DFT results

A sheet of alpha-SnSe (Pnma) (2 layers) was studied in HSE06@PBE, where its theoretical minimum vertical band gap equals 1.659 eV. When bulk SnSe (orthorhombic, Pnma) is measured, the smallest direct gap is 1.2 eV (300 K).